DFT results

HSE06 predicts that LiGeS2 (space group No. 2) has a calculated minimum vertical gap between the valence and conduction bands of 2.98 eV and a calculated band gap including spin-orbit coupling of 2.98 eV.